Calculated properties

According to HSE06+D3(BJ), v_{Se}^× (site 4 of 9) in Ta2Se9 [P-1, triclinic] (supercell of 44 atoms) (remark: doubtful: the cell, or its vacuum, may be too small for this result) has a calculated max. energy gap near EF of 1.027 eV and a calculated energy gap between occupied and unoccupied states of 1.027 eV.

According to BEEF-vdW, the (110) face of SrWO4 (strontium tungstate) [Cmc2_1, orthorhombic] (t_film = 7.5 Å) has an electron affinity (EA) of 2.7 eV.

At the rev-vdW-DF2 level, Cu2SiGeO6 [Pmm2] shows an average DOS within approximately ±0.4 eV of the Fermi level of 0.398 states/eV per atom.

At the HISS level, the (100) surface of Cs2PbCl2Br2 [I4/mmm] (11.2 Å film) shows an electron affinity (EA) of 2.0 eV.

At the HSE06 level, Pt_{Ge}^× in CaPt4Ge2 [P4_2/mnm, tetragonal] (28-atom cell, μi = μi(pure element)) (remark: doubtful: it includes the strain energy of another functional's geometry) shows a formation energy E_f of 1.5 eV.

At the HISS level, a neutral Ge vacancy (site 2 of 2) in a sheet of GeAs2 (48-atom cell) shows an ionisation energy of 5.8 eV.

At the HSE06 level, ZrPt2Si2 [P4/nmm, tetragonal] shows an average DOS within approximately ±0.4 eV of the Fermi level of 0.286 states/eV per atom.

At the HSEsol level, an isolated sheet of MnTa2S6 [C2/m, monoclinic] (1L nanosheet) (remark: doubtful: this k-mesh is coarse for a metal) shows a workfunction of 5.5 eV.

At the vdW-DF-cx level, the (101) YGeS surface [P4/nmm, tetragonal] (t_film = 17.2 Å) (remark: doubtful: it includes the strain energy of another functional's geometry) shows a surface energy σ of 1.1 J/m².

According to r2SCAN, Cr_{Mn} in TiVWMn [F-43m, cubic] (site fraction 1/8) has an average DOS within approximately ±0.4 eV of the Fermi level of 1.108 states/eV per atom.

At the PBEsol level, the (11-20) K4HgP2 surface [R-3m, rhombohedral] (t_film = 5.6 Å) shows a surface energy σ of 0.3 J/m².

According to HISS, the (0001) Ni3Sn-type UPt3 surface (t_film = 5.0 Å) (remark: doubtful) has a workfunction of 4.7 eV.